Computed values

Task: estimate the r2SCAN result for a thin film exposing the (111) face of CaF$_2$ (ca. 13 Å thick).
Answer: electron affinity (EA) 1.00 eV

Q: What does PBE+D3(BJ) give for a neutral Bi-on-Sb antisite in a sheet of SnBiSbTe4 (28-atom cell)?
A: The electron affinity (EA) is 4.22 eV.

Task: estimate the PBEsol result for the ordered Ge$_{0.5}$Si$_{0.5}$O$_2$ (110) surface (I4$_1$md) (thickness t = 4.3 Å).
Answer: electron affinity (EA) 5.47 eV

Task: estimate the rev-vdW-DF2 result for a 2D sheet of P-AuBr (3L).
Answer: electron affinity (EA) 4.03 eV

Q: What does PBE give for the (010) surface of InGaAl2P4 (Cm) (7.9 Å film)?
A: The electron affinity (EA) is 4.19 eV.

Task: estimate the r2SCAN result for the CaCl$_2$ (311) surface (Fm$\bar{3}$m) (thickness t = 10.0 Å).
Answer: electron affinity (EA) 2.53 eV

Q: What does PBE give for the cubic Mg$_2$Sn (111) surface (thickness t = 15.7 Å)?
A: The electron affinity (EA) is 3.16 eV.

When the (110) surface of GaAs (F-43m) is measured, the electron affinity is 4.07 eV (single crystal, (110) face, photoelectric threshold minus gap).
Q: What does PBEsol give for the zinc blende GaAs (110) surface (thickness t = 4.0 Å)?
A: The electron affinity (EA) is 3.73 eV.

Task: estimate the LAK result for a 2D sheet of In$_6$Se$_5$S (Cm) (2L) (remark: doubtful).
Answer: electron affinity (EA) 4.13 eV

Q: What does rVV10 give for a sheet of 2H-WTe2 (P63/mmc) (3 layers)?
A: The electron affinity (EA) is 3.85 eV.

Task: estimate the PBE result for the (100) surface of MgSb2O6 (P42/mnm) (4.7 Å film).
Answer: electron affinity (EA) 6.35 eV

Q: What does PBE give for the ThCr2Si2-type BaRu$_2$As$_2$ (101) surface (thickness t = 4.0 Å)?
A: The electron affinity (EA) is 4.14 eV.

Q: What does RPBE+D3 give for a 2D sheet of ordered Cd$_{0.5}$Zn$_{0.5}$Cl$_2$ (C2/m) (2L)?
A: The electron affinity (EA) is 3.64 eV.

Q: What does HSE06@PBE give for the Ge$_2$Si (100) surface (Imma) (5.9 Å thick hydrogen-passivated film)?
A: The electron affinity (EA) is 2.81 eV.

Q: What does LDA give for a 2D sheet of PbSnI$_6$ (R3) (2L)?
A: The electron affinity (EA) is 5.59 eV.

Experiment gives Bi2Te3 (R-3m) an electron affinity of 5.2 eV.
Task: estimate the r²SCAN+D3(BJ) result for a 2D sheet of rhombohedral Bi$_2$Te$_3$ (1L).
Answer: electron affinity (EA) 4.31 eV

Task: estimate the r2SCAN result for the YB$_6$ (111) surface (Pm$\bar{3}$m) (thickness t = 4.7 Å).
Answer: electron affinity (EA) 4.32 eV

Task: estimate the r²SCAN+rVV10 result for a 2D sheet of BiSbBr$_6$ (R3) (3L).
Answer: electron affinity (EA) 4.21 eV

Q: What does r2SCAN give for the (11-20) surface of GaAlN2 (R3m) (7.8 Å film)?
A: The electron affinity (EA) is 3.43 eV.

Q: What does r2SCAN give for the Sc$_2$O$_3$ (0001) surface (P$\bar{3}$m1) (thickness t = 5.6 Å)?
A: The electron affinity (EA) is 2.95 eV.

Q: What does HSE06@PBE give for the SrCl$_2$ (100) surface (Pnnm) (thickness t = 6.6 Å)?
A: The electron affinity (EA) is 2.07 eV.

Q: What does PBE+D3 give for the (10-10) surface of 2H-SiC (P63mc) (5.4 Å film, hydrogen-capped)?
A: The electron affinity (EA) is 1.48 eV.

Q: What does HSEsol give for the LiAgF$_2$ (110) surface (Pmn2$_1$) (thickness t = 8.5 Å)?
A: The electron affinity (EA) is 4.59 eV.

Q: What does revPBE+U give for the γ-CuBr (110) surface (thickness t = 15.8 Å) (remark: doubtful: the cells may differ in a second way, such as a distortion that only some of them made, so their differences needn't come from the stated change)?
A: The electron affinity (EA) is 3.98 eV.

Q: What does PBE+D3(BJ) give for the clinopyroxene MgGeO$_3$ (001) surface (C2/c) (thickness t = 7.7 Å)?
A: The electron affinity (EA) is 4.85 eV.

Q: What does PBEsol give for the BaNCSCl (010) surface (P2$_1$/m) (thickness t = 4.6 Å)?
A: The electron affinity (EA) is 2.34 eV.

Q: What does PBE+D3(BJ) give for the (110) surface of thortveitite-type Mg2As2O7 (C2/m) (10.2 Å film)?
A: The electron affinity (EA) is 4.47 eV.

Task: estimate the LDA result for the (110) surface of rock-salt LiCl (Fm-3m) (5.4 Å film).
Answer: electron affinity (EA) 1.96 eV

Q: What does PBE give for a thin film exposing the (001) face of SiO$_2$ (t ≈ 8 Å, outermost Si atoms replaced with Sn)?
A: The electron affinity (EA) is 4.46 eV.

Q: What does PBE give for the (100) surface of ZrTiO4 (C2/m) (6.1 Å film)?
A: The electron affinity (EA) is 4.07 eV.

Q: What does PBEsol give for the Mg$_2$PCl (11$\bar{2}$0) surface (P$\bar{6}$m2) (thickness t = 13.4 Å)?
A: The electron affinity (EA) is 3.54 eV.

Q: What does PBE+D3(BJ) give for a sheet of MoSeS (P-3m1) (1 layer) (remark: doubtful)?
A: The electron affinity (EA) is 3.56 eV.